formula; symmetry; system; method; remark; result
clinoenstatite (magnesium metasilicate); P21/c; under +1.12% shear between [010] and [001]; PBE; -; "energy relative to the unstrained cell 0.313 meV/atom; shear stress 0.823 GPa"
CoNi3Si8; Pmmm; -2% biaxial strain in the (001) plane; PET-OMAD-S (machine-learned potential); -; "energy relative to the unstrained cell 9.576 meV/atom; mean in-plane stress, positive in tension -6.067 GPa"
Ga2Al2N3As; Cm; -0.75% uniaxial strain parallel to [001]; PET-OMAD-S (machine-learned potential); -; "energy relative to the unstrained cell 0.495 meV/atom; uniaxial stress, positive in tension -1.492 GPa"
In3Ga2As5; Cm; (100) plane strained biaxially by -2%; LDA; -; "energy relative to the unstrained cell 7.979 meV/atom; mean in-plane stress, positive in tension -2.556 GPa"
C14 TiZn2; P63/mmc; -1.5% biaxial strain in the (0001) plane; PET-OMat-S (machine-learned potential); -; "energy relative to the unstrained cell 4.449 meV/atom; mean in-plane stress, positive in tension -3.231 GPa"
CdHgSSe; P3m1; (0001) plane strained biaxially by +2%; PBE; -; "energy relative to the unstrained cell 5.362 meV/atom; mean in-plane stress, positive in tension 1.572 GPa"
silica; C2221; +2% uniaxial strain parallel to [001]; LAK; -; "energy relative to the unstrained cell 0.443 meV/atom; uniaxial stress, positive in tension 1.072 GPa"
Zn2STe; R3m; +2.25% uniaxial strain parallel to [0001]; PBEsol; -; "energy relative to the unstrained cell 3.518 meV/atom; uniaxial stress, positive in tension 2.023 GPa"
8H-ZnS; P63mc; +2% uniaxial strain along [0001]; SevenNet-l3i5 (machine-learned potential); -; "energy relative to the unstrained cell 2.621 meV/atom; uniaxial stress, positive in tension 2.082 GPa"
Rb2PdF6; Fm-3m; (001) plane strained biaxially by -2%; rev-vdW-DF2; -; "energy relative to the unstrained cell 1.494 meV/atom; mean in-plane stress, positive in tension -0.657 GPa"
CoPtAl2; P4/mmm; +1% biaxial strain in the (001) plane; CHGNet 0.3.0 (machine-learned potential); -; "energy relative to the unstrained cell 1.191 meV/atom; mean in-plane stress, positive in tension 1.389 GPa"
Mg4PdZn; C2/m; under uniaxial strain of +1% in the [010] direction, other dimensions fixed; SevenNet-l3i5 (machine-learned potential); doubtful: it relaxed to a cell whose proportions differ from the given one's by over 8%; "energy relative to the unstrained cell 0.425 meV/atom; uniaxial stress, positive in tension 0.717 GPa"
GaAl2N3; Cm; +1% uniaxial strain parallel to [100]; PET-MAD-S 1.6 (machine-learned potential); -; "energy relative to the unstrained cell 1.075 meV/atom; uniaxial stress, positive in tension 3.067 GPa"
Li2TaNbO6; R3; -1.5% equibiaxial strain in (0001), other strain components zero; PET-OMat-S+D3(BJ) (machine-learned potential); -; "energy relative to the unstrained cell 5.259 meV/atom; mean in-plane stress, positive in tension -5.126 GPa"
ZrMoN2; P-6m2; +0.5% uniaxial strain parallel to [1-100]; PET-OMAD-S (machine-learned potential); -; "energy relative to the unstrained cell 0.214 meV/atom; uniaxial stress, positive in tension 1.353 GPa"
TiNb2N3; Immm; -1% uniaxial strain parallel to [001]; MACE-MPA-0 (machine-learned potential); -; "energy relative to the unstrained cell 0.558 meV/atom; uniaxial stress, positive in tension -1.716 GPa"
Ba2HfPbO6; P4/mmm; +3% biaxial strain in the (001) plane, other dimensions held; PBE; -; "energy relative to the unstrained cell 25.18 meV/atom; mean in-plane stress, positive in tension 7.905 GPa"
Fe2Co2PtNi3; Pmm2; -1.6% uniaxial strain parallel to [100]; EAM (force field); -; "energy relative to the unstrained cell 0.631 meV/atom; uniaxial stress, positive in tension -1.016 GPa"
LaCuOSe; P4/nmm; +2% biaxial strain in the (110) plane; PBE; -; energy relative to the unstrained cell 4.847 meV/atom
NaLiTa2O6; R32; +1.5% uniaxial strain along [1-100]; PBE; -; "energy relative to the unstrained cell 1.742 meV/atom; uniaxial stress, positive in tension 3.199 GPa"
ZnSiN2; P3m1; +1.2% biaxial strain in the (0001) plane; PET-OMAD-S (machine-learned potential); -; "energy relative to the unstrained cell 3.844 meV/atom; mean in-plane stress, positive in tension 4.915 GPa"
Pb3SnS4; P4/mmm; (110) plane strained biaxially by +1.6%; PET-OMat-S (machine-learned potential); -; "energy relative to the unstrained cell 5.275 meV/atom; mean in-plane stress, positive in tension 1.906 GPa"
RuCo2NiSi8; Cm; +2% uniaxial strain parallel to [001]; PET-OMat-S (machine-learned potential); -; "energy relative to the unstrained cell -6.068 meV/atom; uniaxial stress, positive in tension -0.976 GPa"
Cs4CdNi3F12; R-3m; (0001) plane strained biaxially by +1.2%; PET-OMat-S+D3(BJ) (machine-learned potential); -; "energy relative to the unstrained cell 1.269 meV/atom; mean in-plane stress, positive in tension 0.979 GPa"